Calculated properties

compound, system, theory, remark, core-level Hf 4f7/2 binding-energy shift (relative to Hf bonded to 12 C in gaseous HfCp2Me2) [eV], initial-state part of the Hf 4f7/2 shift (relative to Hf bonded to 12 C in gaseous HfCp2Me2) [eV], final-state (screening) part of the Hf 4f7/2 shift (relative to Hf bonded to 12 C in gaseous HfCp2Me2) [eV]
"hydroxylated monoclinic HfO2(-111), with 2.3 terminal OH and 2.3 bridging OH per nm²", "Hf atom (in C11H13Hf; bonded to 11 C, and to O of the surface) of the adsorbed product of the step O-H* + HfCp2Me2 → O-Hf(C5H5)2Me* + CH4, coverage 0.76 per nm²", r2SCAN ΔSCF on r2SCAN+rVV10 geometries, not checked against measurements; the product may have lower forms; less sure for a transition metal in a compound, -0.29, 0.63, -0.92